{"formula": "TaRuRh2", "sg": "P4/mmm", "xc": "PBEsol+DMFT", "maximum long-time d-shell magnetic moment in the paramagnetic phase [Bohr magnetons]": 0.146, "max. d-shell μ_inst [Bohr magnetons]": 1.532, "quasi-particle mass in units of the bare band mass": 1.164}